Computed values

[HSE06 on r2SCAN geometries] amorphous InGaZnO4, O atom (bonded to 1 In and 2 Ga at 1.82 to 2.23 Å), defect-free, quenched sample 7 (remark: such values missed their lab check; a learned potential made the glass): ¹⁷O QCC (C_Q) = -3.07 MHz